formula, case, theory, remark, result
reaction Mo(CH2CHCH2)Cp(CO)2* → Mo(CH2CHCH2)Cp(CO)* + CO* on Mo(321) precovered with 1.8 CH2CHCH2 per nm², slab cell with a surface area of 1.67 nm², rev-vdW-DF2, "the layer rearranges into a higher form than its reference, and a lower one may exist; the search may have missed a lower arrangement of the layer", "Mo-C bond length in the transition state (breaking bond) 3.22 Å; imaginary frequency of the transition state (magnitude, rigid slab) 120 cm^-1; net Bader charge of the adsorbate at the transition state -3.13 e; zero-point energy correction to the forward activation energy 0.00 eV"
reaction Mo(Cp)* → Mo* + (Cp)* on Si-terminated Mo5Si3(110), -, rev-vdW-DF2, the saddle has no imaginary mode on a rigid slab; a much lower path may exist, Mo-C bond length in the transition state (breaking bond) 3.42 Å; net Bader charge of the adsorbate at the transition state -1.31 e; zero-point energy correction to the forward activation energy -0.07 eV
reaction MoH2Cp2* → MoH2(Cp)* + (Cp)* on Si-terminated tetragonal MoSi2(112) precovered with 7.3 H per nm², slab cell with a surface area of 1.65 nm², rev-vdW-DF2, "the surface itself rearranges; the layer rearranges into a higher form than its reference, and a lower one may exist; DFT didn't follow the whole path", "Mo-C bond length in the transition state (breaking bond) 2.75 Å; imaginary frequency of the transition state (magnitude, rigid slab) 42 cm^-1; net Bader charge of the adsorbate at the transition state -0.65 e; zero-point energy correction to the forward activation energy -0.07 eV"